First-principles data

| compound | symmetry | case | functional | remark | change in the work of rigid separation from the pure host value, per antimony atom [eV] | rigid-block cohesive strength estimated at the separation of maximum traction in r2SCAN [GPa] | relative change in peak traction compared with the pure crystal, estimated at the r2SCAN peak opening [%] |
|---|---|---|---|---|---|---|---|
| Cu | Fm$\bar{3}$m, No. 225 | (111) cleavage through a layer of substitutional Sb on Cu sites, 4.52 Sb atoms/nm² (1 per 4 primitive surface cells), charge-neutral supercell, cleaved between atomic layers 2.06 Å apart | PBEsol on rescaled r2SCAN geometries | not checked against measurements | -1.44 | 17.0 | -28.5 |